First-principles data

dangling bond of Si3≡Si• type near the Si(001)/HfSiO$_4$ interface, 0.6 Å into the Si from interface 1, the upper (001) face of Si against HfSiO4, total charge 0, reaction: Si• + H2 → Si-H + H / LC-ωPBE (remark: one path at one site in one model; the same calculation in HSE06 missed its lab check) / reaction energy from separated reactants to separated products 0.98 eV